bare a-InGaZnO$_4$ surface, surface Ga atom (bonded to 4 O, and to N of the adsorbate; 2.0 Å below the adsorbate-free surface's top heavy atom) beside intact adsorbed In(NMe2)3, coverage 0.86 per nm² / r2SCAN on r2SCAN+rVV10 geometries (remark: one small patch, and a learned potential made the glass) / Bader effective charge of gallium in the ground state: 1.90 e / final-state Bader charge of Ga, including the core-hole charge: 2.26 e
beta-Ga$_2$O$_3$ (No. 12), vacancy-S pair (V$_{\mathrm{O}}$–S$_{\mathrm{O}}$), charge +2, on the O site with 4 Ga at 1.87 to 2.07 Å and the O site with 3 Ga at 1.84 to 1.94 Å / DFT-r2SCAN / mean Bader charge per atom for 2 Ga atoms lying 2.9 Å from the defect center: 1.90 e / O Bader charge (one atom, 3.1 Å from the defect center): -1.29 e / Bader charge of one Ga atom 3.4 Å from the defect center (lower value of the 2 types at that distance): 1.78 e / Bader charge on a single Ga atom at 3.4 Å from the defect centre, the higher of 2 distinct values there: 1.95 e / mean Bader charge per atom for 3 O atoms lying 3.5 Å from the defect center: -1.28 e / O Bader charge (one atom, 4.1 Å from the defect center): -1.28 e